| Compound | Symmetry | System | Method | Remark | Result |
|---|---|---|---|---|---|
| amorphous InGaZnO4 (cooled at 3 K/ps) | - | O atom (bonded to 1 In, 1 Ga and 2 Zn at 1.84 to 2.20 Å), defect-free, quenched sample 5 | HSE06 on r2SCAN geometries | such values missed their lab check; a learned potential made the glass | ¹⁷O quadrupole coupling constant (C_Q) -2.32 MHz |
| t-phase Hf0.5Zr0.5O2 (P42/nmc) with 12.5% Al (cation-site basis) and 3.12% compensating O vacancies (O-site basis) | - | stress-free, one quasi-random Hf14Zr14Al4O62 cell | r2SCAN+rVV10 | the tetragonal cell is distorted, and is tetragonal only on average | effective number of nearest neighbors of Al 4.3; mean bond length of aluminum atoms 1.828 Å; effective number of nearest neighbors of Hf 6.5; mean bond length of hafnium atoms 2.123 Å; effective number of nearest neighbors of Zr 6.8; mean bond length of zirconium atoms 2.149 Å |
| CuO(acac)* dissociation to Cu(acac)* + O* on the (111) surface of copper | - | acac: acetylacetonate | r2SCAN+rVV10//rev-vdW-DF2 | the same calculation in rev-vdW-DF2 missed its lab check; the saddle has no imaginary mode on a rigid slab | reaction barrier measured from the adsorbed reactant 0.59 eV |
| isolated Cu adatom on a pseudomorphic Co monolayer on Ru(0001) | - | - | transition-state theory on PBEsol | not checked against measurements; the added element's arrangement is assumed; only a scale, as the barrier is under 3 kT | surface-diffusion hop rate per path, lowest-barrier direction, 100 °C 1.1e+11 s⁻¹; surface-diffusion hop rate per path, lowest-barrier direction, 250 °C 2.7e+11 s⁻¹; surface-diffusion hop rate per path, lowest-barrier direction, 400 °C 4.3e+11 s⁻¹ |
| AsH3/chlorinated m-HfO2(-111) with 2.3 terminal + 6.9 bridging Cl nm⁻² | - | coverage 0.76 per nm², intact | r2SCAN+rVV10 | not checked against measurements | adsorption energy, negative when adsorption is favourable -0.22 eV |
| the reaction CH3NH* → CH3* + NH* on Mo(321) | - | - | r2SCAN+rVV10//rev-vdW-DF2 | the same calculation in rev-vdW-DF2 missed its lab check | reaction barrier measured from the adsorbed reactant 1.61 eV |
| Si(111) surface with each topmost Si atom bonded to one H atom | - | etch step (*Si)GeH3 + HF(g) + H2O(g) → *SiH + GeH3F(g) + H2O(g) (HF breaking the last Ge-Si back bond, with H2O as the proton's relay), 1.15 nm² cell | rev-vdW-DF2//r2SCAN+rVV10 | r2SCAN+rVV10 missed its lab check on barriers; the saddle covers only part of the step | ΔE‡ relative to the adsorbed reactants 1.82 eV; TS energy relative to isolated reactants 1.14 eV; reverse barrier height measured from the adsorbed product state 1.58 eV |
| face-centred cubic Cu(111) contact with a 7-atomic-layer hexagonal close-packed Ru(0001) interlayer | - | listed from the bottom up, matched at 13:12:13 surface cells, strained by up to 1.8%, each crystal's close-packed rows turned from the last one's by 16° then 16°, the two leads aligned | r²SCAN | an idealized interface | net Bader charge of the lower Cu normalized to interface area 0.2 e/nm²; net Bader charge per unit area of the Ru -0.5 e/nm²; areal Bader charge density of the top Cu 0.2 e/nm² |
| a-TiO2 with a surface OH coverage of 4.1 per nm² | - | reaction [C2H3O2]* + HfCl4 → Cl* + [C2H3O2]HfCl3* at a full inhibitor layer of acetic acid (bound by AcOH + OH* → C2H3O2* + H2O; 4.1 per nm²), less one molecule per cell,, 1.46 nm² cell | rev-vdW-DF2//r2SCAN+rVV10 | not checked against measurements; one patch of a glass that a learned potential made | E_TS relative to the separated reactants -0.17 eV; transition-state energy relative to the adsorbed state 0.84 eV; ΔE_rxn (separated reactants → adsorbed products) -1.22 eV |
| ordered Hf0.5Zr0.5O2 | Pc, No. 7 | copper at the hafnium position, net spin 3 μB at charge 0 and 2 μB at charge -1 | HSE06 | the same atoms are lower as another defect; the spin is unsure; the host also self-traps holes; such energies were too low in their lab check | optical ionization energy (vertical) for hole detrapping from charge 0 2.21 eV |
| α-cristobalite SiO2(101) with 4.9 single silanols per nm² | - | etch step (*O)SiF3 + H2O(g) → *OH + SiF3(OH)(g) (H2O breaking the last Si-O back bond), 1.63 nm² cell | HSE06-D3(BJ)//r2SCAN+rVV10 | - | theoretical band gap of the thin slab before the reaction step, including surface states 7.75 eV; E_HOMO (slab, before reaction, vs. vacuum) -9.20 eV; E_LUMO − E_vac of the slab before reaction -1.45 eV; theoretical E_g of the thin slab at the TS, surface states included 7.82 eV; theoretical post-step slab gap (thin slab, incl. surface states, free of gaseous products) 7.63 eV; E_HOMO − E_vac of the slab (after the step, any gaseous product desorbed) -9.01 eV |
| outward diffusion of H at the Al-terminated γ-TiAl(110) surface | - | indices of the four-atom cell, 1.5 H atoms/nm², from its most stable site 2.15 to 4.3 Å deep to that up to 2.15 Å deep | RPBE on rescaled rev-vdW-DF2 geometries | not checked against measurements | zero-point-exclusive overall barrier height 0.16 eV |
| carbon–germanium neutral-atom pair in isolation | - | lowest electronic state found, relative to the separate atoms | scalar-relativistic Hartree-Fock | not checked against measurements | interaction energy ΔE_int at 0.9 Å 50.54 eV; interaction energy ΔE_int at 1 Å 31.90 eV; interaction energy ΔE_int at 1.1 Å 19.65 eV; interaction energy ΔE_int at 1.2 Å 11.44 eV; interaction energy ΔE_int at 1.3 Å 6.169 eV; interaction energy ΔE_int at 1.4 Å 2.429 eV |
| amorphous phase of In-Ga-Zn-O with 1:3:6 cation stoichiometry | - | O atom (bonded to 2 In and 2 Zn; 2.91 Å from the defect) at interstitial H (charge -1; as H on metal; nearest metals Zn at 1.7 Å, In at 1.9 Å, Zn at 2.8 Å, Zn at 2.9 Å and Zn at 3.2 Å) | r²SCAN | not checked against measurements; a learned potential made the glass; usually not the lowest form at this charge; without the cell's charged background, about 0.2 eV higher per unit of positive charge; with the core hole its sign may differ | initial-state contribution to the O 1s binding energy shift from the average over O atoms in the defect-free film -0.05 eV; initial-state chemical shift of the O 1s XPS binding energy from the same atom's defect-free value -0.22 eV |
| surface-bound CO on the mixed Al/Sc-terminated (111) plane of Al3Sc | - | 1.16 nm² cell | optB88-vdW//rev-vdW-DF2 | not checked against measurements | average chemisorption or physisorption energy per adsorbate at 3.4 per nm², negative if bound -1.17 eV; average chemisorption or physisorption energy per adsorbate at 5.2 per nm², negative if bound -1.09 eV; average chemisorption or physisorption energy per adsorbate at 6.9 per nm², negative if bound -1.01 eV; average chemisorption or physisorption energy per adsorbate at 8.6 per nm², negative if bound -0.93 eV; average chemisorption or physisorption energy per adsorbate at 10.3 per nm², negative if bound -0.88 eV |
| the reaction AlH3Cl* → AlH2Cl* + H* on Ir(111) | - | - | r2SCAN+rVV10//rev-vdW-DF2 | this method puts whole depositions too far uphill; a bond is so stretched that an adsorbate may be little more than its pieces | reaction energy relative to isolated adsorbed species, without coadsorbate interactions 0.07 eV |